DFT results

Task: estimate the hybrid DFT (HSE06) result for Cu2MnV6Ti6 [No. 69] (remark: doubtful: it includes the strain energy of another functional's geometry).
Answer: mixing enthalpy with respect to I4/mmm Ti2V2Mn and I4/mmm Ti2V2Cu 18.82 meV/atom